Computed values

Crystal & Theory & Remark & Result \\
\hline
the reaction SiF* + H* → HF* + Si* on Ni-terminated δ-Ni2Si(100) (axes b < a < c) & rev-vdW-DF2 & - & F-Si bond length in the transition state (breaking bond) 1.98 angstrom; forming F-H bond distance at the TS 1.17 angstrom; transition-state imaginary-mode wavenumber with immobile slab atoms, sign dropped 948 cm⁻¹; total net Bader charge of the adsorbed species in the TS geometry 0.34 e; zero-point vibrational energy correction to the forward reaction barrier -0.08 eV \\
the reaction SiF* → F* + Si* on Ru(0001) & rev-vdW-DF2 & - & F-Si bond length in the transition state (breaking bond) 2.56 angstrom; transition-state imaginary-mode wavenumber with immobile slab atoms, sign dropped 159 cm⁻¹; total net Bader charge of the adsorbed species in the TS geometry -0.07 e; zero-point vibrational energy correction to the forward reaction barrier -0.04 eV \\
F atom transfer from adsorbed SiH$_{2}$F to the Si-terminated Mo$_{5}$Si$_{3}$(110) surface, leaving SiH$_{2}$* & rev-vdW-DF2 & - & F-Si bond length in the transition state (breaking bond) 2.62 angstrom; transition-state imaginary-mode wavenumber with immobile slab atoms, sign dropped 113 cm⁻¹; total net Bader charge of the adsorbed species in the TS geometry -0.89 e; zero-point vibrational energy correction to the forward reaction barrier -0.05 eV \\
the reaction SiF* → F* + Si* on Si-terminated NbSi2(10-12) & rev-vdW-DF2 & the surface itself rearranges & F-Si bond length in the transition state (breaking bond) 2.00 angstrom; transition-state imaginary-mode wavenumber with immobile slab atoms, sign dropped 149 cm⁻¹; total net Bader charge of the adsorbed species in the TS geometry -0.53 e; zero-point vibrational energy correction to the forward reaction barrier -0.04 eV \\
the reaction SiCl3F* → SiCl3* + F* on Si-terminated MnP-type RhSi(011) (axes b < a < c) & rev-vdW-DF2 & further bonds break past the saddle & F-Si bond length in the transition state (breaking bond) 1.66 angstrom; transition-state imaginary-mode wavenumber with immobile slab atoms, sign dropped 132 cm⁻¹; total net Bader charge of the adsorbed species in the TS geometry -0.30 e; zero-point vibrational energy correction to the forward reaction barrier -0.03 eV \\
the reaction SiF* + H* → HF* + Si* on Mo(110) & rev-vdW-DF2 & - & F-Si bond length in the transition state (breaking bond) 2.01 angstrom; forming F-H bond distance at the TS 1.16 angstrom; transition-state imaginary-mode wavenumber with immobile slab atoms, sign dropped 951 cm⁻¹; total net Bader charge of the adsorbed species in the TS geometry -0.34 e; zero-point vibrational energy correction to the forward reaction barrier -0.10 eV \\
the reaction SiClF* → SiCl* + F* on Si-terminated PtSi(011) (axes b < a < c) & rev-vdW-DF2 & - & F-Si bond length in the transition state (breaking bond) 2.13 angstrom; transition-state imaginary-mode wavenumber with immobile slab atoms, sign dropped 109 cm⁻¹; total net Bader charge of the adsorbed species in the TS geometry 0.10 e; zero-point vibrational energy correction to the forward reaction barrier -0.02 eV \\
the reaction SiF* + H* → HF* + Si* on Ni/Si-terminated NiSi(010) (axes b < a < c) & rev-vdW-DF2 & - & F-Si bond length in the transition state (breaking bond) 2.04 angstrom; forming F-H bond distance at the TS 1.12 angstrom; transition-state imaginary-mode wavenumber with immobile slab atoms, sign dropped 790 cm⁻¹; total net Bader charge of the adsorbed species in the TS geometry 0.23 e; zero-point vibrational energy correction to the forward reaction barrier -0.09 eV \\
F atom transfer from adsorbed SiCl$_{2}$F to the Si-terminated CoSi$_{2}$(111) surface, leaving SiCl$_{2}$* & rev-vdW-DF2 & - & F-Si bond length in the transition state (breaking bond) 2.41 angstrom; transition-state imaginary-mode wavenumber with immobile slab atoms, sign dropped 91 cm⁻¹; total net Bader charge of the adsorbed species in the TS geometry -0.61 e; zero-point vibrational energy correction to the forward reaction barrier -0.03 eV \\
bond scission of adsorbed SiH$_{2}$F that gives SiH$_{2}$* and F* on tungsten (110) & rev-vdW-DF2 & - & F-Si bond length in the transition state (breaking bond) 2.19 angstrom; transition-state imaginary-mode wavenumber with immobile slab atoms, sign dropped 200 cm⁻¹; total net Bader charge of the adsorbed species in the TS geometry -0.79 e; zero-point vibrational energy correction to the forward reaction barrier -0.01 eV \\
SiHF$_{3}$* dissociation to SiHF$_{2}$* and F* on C54-phase TiSi$_{2}$(131) with mixed Si/Ti termination (indexed with a < b < c) & rev-vdW-DF2 & the barrier may be too low, as DFT didn't follow the whole path & F-Si bond length in the transition state (breaking bond) 2.18 angstrom; transition-state imaginary-mode wavenumber with immobile slab atoms, sign dropped 90 cm⁻¹; total net Bader charge of the adsorbed species in the TS geometry -0.90 e; zero-point vibrational energy correction to the forward reaction barrier -0.01 eV \\
SiHF$_{2}$* dissociation to SiHF* and F* on Mo/Si-terminated t-MoSi$_{2}$(110) & rev-vdW-DF2 & - & F-Si bond length in the transition state (breaking bond) 2.96 angstrom; transition-state imaginary-mode wavenumber with immobile slab atoms, sign dropped 28 cm⁻¹; total net Bader charge of the adsorbed species in the TS geometry -0.83 e; zero-point vibrational energy correction to the forward reaction barrier -0.02 eV \\
F atom transfer from adsorbed SiClF to the Si-terminated Mo$_{3}$Si(110) surface, leaving SiCl* & rev-vdW-DF2 & - & F-Si bond length in the transition state (breaking bond) 1.84 angstrom; transition-state imaginary-mode wavenumber with immobile slab atoms, sign dropped 90 cm⁻¹; total net Bader charge of the adsorbed species in the TS geometry -0.58 e; zero-point vibrational energy correction to the forward reaction barrier -0.02 eV \\
F atom transfer from adsorbed SiClF$_{3}$ to the Si-terminated NiSi$_{2}$(111) surface, leaving SiClF$_{2}$* & rev-vdW-DF2 & - & F-Si bond length in the transition state (breaking bond) 1.78 angstrom; transition-state imaginary-mode wavenumber with immobile slab atoms, sign dropped 69 cm⁻¹; total net Bader charge of the adsorbed species in the TS geometry -0.52 e; zero-point vibrational energy correction to the forward reaction barrier -0.04 eV \\
bond scission of adsorbed SiHF that gives SiH* and F* on rhodium (111) & rev-vdW-DF2 & - & F-Si bond length in the transition state (breaking bond) 2.64 angstrom; transition-state imaginary-mode wavenumber with immobile slab atoms, sign dropped 102 cm⁻¹; total net Bader charge of the adsorbed species in the TS geometry 0.36 e; zero-point vibrational energy correction to the forward reaction barrier -0.04 eV \\